{"formula": "CoGaRhS4", "sg": "P4122", "xc": "r2SCAN meta-GGA", "magnetization M [μB/atom]": 0.14}
{"formula": "La12Cu5Al", "sg": "Immm", "xc": "r2SCAN meta-GGA", "magnetization M [μB/atom]": 0.00}
{"formula": "Ba3Cr(BO3)3", "sg": "R-3", "xc": "r2SCAN+U", "magnetization M [μB/atom]": 0.19}
{"formula": "CrRh2Pd", "sg": "P4/mmm", "xc": "r2SCAN meta-GGA", "magnetization M [μB/atom]": 0.00}
{"formula": "V2FeRh5", "sg": "Pbam", "xc": "r2SCAN meta-GGA", "magnetization M [μB/atom]": 0.00}
{"formula": "AgCuPO4", "sg": "I-4", "xc": "r2SCAN meta-GGA", "magnetization M [μB/atom]": 0.00}
{"formula": "ScTi2Se4", "sg": "C2/m", "xc": "r2SCAN meta-GGA", "magnetization M [μB/atom]": 0.00}
{"formula": "lishizhenite (ZnFe2(SO4)4·14H2O)", "xc": "r2SCAN+U+rVV10", "magnetization M [μB/atom]": 0.00}
{"formula": "RbCuMnS2", "sg": "I-4m2", "xc": "r2SCAN meta-GGA", "magnetization M [μB/atom]": 0.00}
{"formula": "TiW(PO4)3", "sg": "R3c", "xc": "r2SCAN+U", "magnetization M [μB/atom]": 0.00}
{"formula": "α-MnO2", "xc": "r2SCAN+U", "magnetization M [μB/atom]": 0.00}
{"formula": "BaReCl6", "sg": "R-3", "xc": "r2SCAN+rVV10", "magnetization M [μB/atom]": 0.00}